First-principles data

crystal; case; method; remark; oxygen-17 quadrupolar coupling C_Q [MHz]
InGaZnO4 in a low-density amorphous state at 5.24 g/cm³; O atom (bonded to 2 In and 2 Ga at 1.91 to 2.42 Å), defect-free, quenched sample 5; HSE06 on r2SCAN geometries; "such values missed their lab check; a learned potential made the glass"; 3.56